Within r2SCAN, the Ba5Sb4(001) surface (Cmce) (18.0 Å thin film) is found to have an IP of 2.53 eV.
the Hg2ZnTe3(11-20) surface (P3m1) (9.0 Å thin film) was studied in LDA, where its IP equals 5.26 eV.
Within PBEsol, the TlCdSbCl6(11-20) surface (P312) (10.2 Å thin film) is found to have an IP of 6.68 eV.
Within r2SCAN, the (100) surface of Mg2HgZnSe4 (I-42m) (14.8 Å film) is found to have an IP of 5.92 eV.
Within HSE06, the (110) surface of NiAlS2 (I-42d) (7.3 Å film) is found to have an IP of 6.57 eV.
Within WC, the (101) surface of scheelite-type LuVO4 (I41/a) (9.0 Å film) is found to have an IP of 5.98 eV.
Within PBEsol+D3(BJ)+SOC, Br substituting for I in a sheet of ThNI (25% Br) is found to have an IP of 5.69 eV.
Within r2SCAN, the Cs2CuAuBr6(100) surface (I4/mmm) (11.3 Å thin film) is found to have an IP of 5.89 eV.
Within vdW-DF-cx, a 2D form of LiZnCl3 (C2/m) (2 layers thick) is found to have an IP of 7.83 eV.
Within HSE06, the pyrite-type PbO2(001) surface (10.8 Å thin film) is found to have an IP of 8.65 eV.
Within PBEsol+D3, the (100) surface of MgGa2GeN4 (I-42m) (11.4 Å film) is found to have an IP of 5.69 eV.
the Ba2EuReO6(110) surface (Fm-3m) (8.9 Å thin film) was studied in HSE06 (remark: not the ground state), where its IP equals 3.58 eV.
the antifluorite Mg2Si(311) surface (22.9 Å thin film) was studied in LDA, where its IP equals 3.90 eV.
the CaInO2Cl(100) surface (C2/m) (21.6 Å thin film) was studied in r2SCAN, where its IP equals 6.66 eV.
Within HSE06, the NaPSe3(100) surface (P-1) (17.6 Å thin film) is found to have an IP of 6.23 eV.
the Rb2NaRhF6(110) surface (Fm-3m) (6.0 Å thin film) was studied in N12, where its IP equals 4.85 eV.
the MgInBr3(001) surface (Pnma) (15.1 Å thin film) was studied in PBEsol, where its IP equals 5.54 eV.
Within PBEsol, the BaGeOsO6(11-20) surface (P312) (5.2 Å thin film) is found to have an IP of 5.58 eV.
A 2D form of Hf2ZrSnS8 (C2/m) (3 layers thick) was studied in rVV10, where its IP equals 6.58 eV.
the Ag3AuS2(010) surface (Ibam) (12.7 Å thin film) was studied in PBEsol, where its IP equals 4.98 eV.
Within HSE12s, the (11-20) surface of SrInAlGe2 (P3m1) (6.5 Å film) is found to have an IP of 4.03 eV.
Within r2SCAN, the laurionite-type SrHOI(010) surface (8.4 Å thin film) is found to have an IP of 5.54 eV.
Within HSE06, the Cs2SrZn2Se4(010) surface (C2/m) (6.3 Å thin film) is found to have an IP of 3.95 eV.
the KNa2P(100) surface (Pmmn) (14.7 Å thin film) was studied in PBEsol, where its IP equals 3.20 eV.